DFT results

Crystal & Space group & System & Theory & Remark & Result & lab value \\
\hline
YScN2 & P3m1 & neutral N interstitial, 36-atom cell & PBEsol & - & largest shift of a host atom 0.584 Å & - \\
Mg6ZnO7 & R-3m & Cl_O center (site 2 of 4), 14.3% Cl doping & PBE & - & theoretical gap between filled and empty levels 0.000 eV & - \\
wurtzite aluminum arsenide & - & - & revPBE & doubtful: it includes the strain energy of another functional's geometry & formation energy -0.5 eV per atom & AlAs (F-43m): formation enthalpy -28 kcal/mol, or -0.607 eV/atom \\
SiC3 & P-4m2 & - & PET-OMAD-S (machine-learned potential) & - & highest zone-centre vibration of the computed cell 1034 cm⁻¹ & - \\